First-principles data

When the Sn_Ga defect (8-fold site) in La2Pt4PdGa3 in #21 (site fraction 1/9) is calculated with HSE06, the density of states within about 0.4 eV of the Fermi level is 0.369 states/eV per atom.
When Ti substituting for Zr in ZrRh3B in Pm-3m (12.5% Ti) is calculated with r2SCAN, the lattice constant a is 4.102 Å, the mean distance from the doped site to its 12 nearest neighbours is 2.860 Å and the change in volume per atom is -0.599 %.
We ran SevenNet-0 (machine-learned potential) on the Hf2TiSi2(101) surface in #127 (11.3 Å slab) and found that its surface energy is 2.2 J/m2.
We ran LDA on LuCo2Ge2 in #139 (remark: doubtful: it includes the strain energy of another functional's geometry) and found that its formation energy is -0.7 eV/atom.
When Bi2SO6 in #15 is calculated with TM, the calculated smallest direct gap is 3.275 eV.
When the Ag_Ni defect (next to 9 Ni and 3 Si) in Ni5Si in #189 (site fraction 1/30) is calculated with PBEsol, the lattice constant a is 4.270 Å, the lattice constant c is 4.005 Å, the mean distance from the doped site to its 12 nearest neighbours is 2.529 Å and the change in volume per atom is 1.873 %.
When the RuRh4(001) surface in #87 (7.5 Å slab) is calculated with r2SCAN, the surface energy is 2.8 J/m2.
When the CsRb2MgBr5(100) surface in #71 (10.5 Å slab) is calculated with HISS, the ionization potential is 6.5 eV.
When HfTiSe4 in #164 is calculated with r2SCAN+D3(BJ), the lattice constant a is 3.656 Å and the lattice constant c is 24.42 Å.
We ran HSE06 on the neutral V_Se defect (site 2 of 2) in Nb2WSe2Te4 in #156 (36-atom host supercell, chemical potentials taken from the elemental phases) (remark: doubtful: it includes the strain energy of another functional's geometry) and found that its formation energy is 4.1 eV.
We ran r2SCAN+rVV10 on the CaBiO2I(110) surface in #63 (10.5 Å slab) and found that its calculated band gap is 3.5 eV.
We ran DD-RSH-CAM on BiFeAl2O6 in #146 (remark: not the ground state) and found that its calculated widest gap near the Fermi level is 4.111 eV, its calculated gap between filled and empty levels is 4.111 eV and its largest spin moment on one atom is 4.382 μB.
When Al substituting for Fe (8-fold site) in Fe6SnSi in P4/mmm (1 in 24) is calculated with PBEsol+DMFT, the largest lasting moment of a d shell in the paramagnet is 2.394 μB and the largest instantaneous moment of a d shell is 2.633 μB.
When the neutral V_In defect in In2Ga2PAs3 in #42 (32-atom supercell) is calculated with PBEsol, the calculated gap between filled and empty levels is 0.000 eV.
We ran PBEsol on Be2ZnHgS4 in #6 and found that its bulk modulus is 80 GPa.
We ran HSE06 on the Rb2SbF5(001) surface in #63 (6.8 Å slab) and found that its surface energy is 0.2 J/m2.
When the (010) surface of SrCaO4 in C2/m (9.5 Å film) is calculated with HSE06, the mean distance to the nearest neighbour is 1.787 Å, the distance between the film's outermost nuclei is 7.211 Å and the shortest distance between two atoms is 1.466 Å.
We ran PBEsol on the In_Zn defect (3-fold site) in MgZn2WO6 in #146 (site fraction 1/8) (remark: doubtful: the moment doesn't fit the electron count, so bands are partly filled on this k-mesh) and found that its net spin moment of the cell is 0.796 μB and its largest spin moment on one atom is 0.114 μB.
We ran DD-r2SCANH on In2SnGeO7 in #8 and found that its calculated band gap is 4.5 eV.
When the Sr5Se4Te(100) surface in #87 (9.9 Å slab) is calculated with GW (G₀W₀@r2SCAN), the calculated smallest direct gap is 4.168 eV.
When the Hf_Mg defect in double perovskite MgLa2GeO6 (site fraction 1/4) is calculated with HSE06 (remark: doubtful: the moment doesn't fit the electron count, so bands are partly filled on this k-mesh), the calculated widest gap near the Fermi level is 4.600 eV, the calculated gap between filled and empty levels is 0.000 eV, the net spin moment of the cell is 1.5 μB and the largest spin moment on one atom is 0.645 μB.
We ran r2SCAN on Pd2NiSi4 in #12 and found that its density of states within about 0.4 eV of the Fermi level is 0.342 states/eV per atom.
We ran OFR2 on the neutral V_Ag defect in Au5Ag in #38 (supercell of 36 atoms, under silver-rich conditions) (remark: doubtful: it includes the strain energy of another functional's geometry) and found that its formation energy is 0.9 eV.
When the (100) surface of FeCoPtNi in I-4m2 (3.7 Å film) is calculated with HISS, the largest spin moment on one atom is 3.525 μB.